With RPBE//rev-vdW-DF2, we obtain for SiH2OC(CH3)(CHC(CH3)(O))* → SiHOC(CH3)(CHC(CH3)(O))* + H* on Rh(100) an activation energy (E_a) relative to the adsorbed reactant state of 0.30 eV. With HSE06 ΔSCF on r2SCAN geometries, we obtain for a defect pair of a Ti atom occupying an In lattice site and an O self-interstitial in bixbyite In2O3 (charge +1, on the In site with 6 O at 2.13 to 2.23 Å, atom: Ti with 7 O at 1.97 to 2.15 Å, part of the defect) (remark: such values missed their lab check, which had only other elements) a Ti 2p core-level binding energy shift relative to substitutional Ti on the In site in charge state +1 of -0.09 eV. With LAK on r2SCAN geometries, we obtain for an O atom (bonded to 3 Ga; 2.77 Å from the defect) at an O vacancy holding one H (charge -1; as H on metal; the missing O was bonded to 3 Ga; nearest metals Ga at 1.6 Å, Ga at 1.9 Å, Ga at 2.1 Å, Ga at 3.2 Å and Ga at 3.4 Å) in amorphous form of Ga2O3 (remark: such values missed their lab check; a learned potential made the glass; metals trap two of the electrons) a ¹⁷O NMR quadrupolar coupling parameter C_Q of 5.95 MHz. Calculations on a Si vacancy near the interface of SiO2 on the polar faces of 4H-SiC (model 4) (6.4 Å into the 4H-SiC from interface 2, the C face, (000-1), of 4H-SiC against SiO2, at a site bonded to 4 C) with DFT-HSE06 (remark: one site in one model; one charge is only metastable; this method missed its lab check) yield a vertical (-3 → -4) level relative to the valence band maximum of 4H-SiC of 3.71 eV, a relaxation energy after the vertical transition from charge -3 to -4 of 0.43 eV, a vertical (-4 → -3) level relative to the valence band maximum of 4H-SiC of 2.89 eV, a relaxation energy after the vertical transition from charge -4 to -3 of 0.39 eV and a mass-weighted atomic displacement on charge capture or emission, ΔQ (-3/-4) of 1.0 amu^½ Å. With DFT-HSE06, we obtain for a Mn atom occupying a Si lattice site in 3C-SiC (3C polytype, charge -2, spin 5/2, about Td symmetry, nucleus: C with 3 Si at 1.82 Å and 1 Mn at 2.06 Å, 2.06 Å from the atom with the most spin, mean of 4 alike) a smallest-magnitude principal value of the ¹³C hyperfine tensor of -4.75 MHz, a ¹³C hyperfine tensor eigenvalue with the second-largest absolute value of -7.96 MHz, an A(¹³C) principal value (largest in magnitude) of -7.96 MHz and a core contribution to A_iso(¹³C) of 0.08 MHz. Calculations on Sb on Ni's site in NiAl (space group Pm-3m) with PBEsol on r2SCAN geometries (remark: not checked against measurements; may not be converged with the cell's size) yield a heat of solution of antimony (references: bulk Sb and bulk Ni) of 3.95 eV. Calculations on a single Br_Si substitutional defect in the first atomic layer of C54-TiSi2(131) with mixed Si/Ti termination (lattice parameters a < b < c, Br moves off the lattice site on relaxation) with rev-vdW-DF2 (remark: this method missed its lab check on pure metals) yield an E_f(Br_Si) vs. HBr(g) − 0.5 H2(g) and solid Si of -1.73 eV and an energy of the impurity at this site relative to the same kind of site 4.6 Å deep (negative means more stable here) of -3.36 eV. With ωB97M-V/SMD//B3LYP-D4, we obtain for the first transition state in the aqueous cleavage of the Ge-Ge bond of GeH(GeH3)(OH)-GeH3 (a cluster model of germanium) by HF with H3O⁺ (3 further explicit waters, etchant at 1 mol/L, its parts already together, associative path; at this point: Ge-F forms and H transfer) a Wiberg bond index (WBI) for the Ge-Ge bond to the departing group of 0.97, an IAO charge on the central Ge atom of 0.53 e, an IAO charge on the leaving Ge of 0.30 e and a Ge-F Wiberg bond order (forming bond) of 0.21.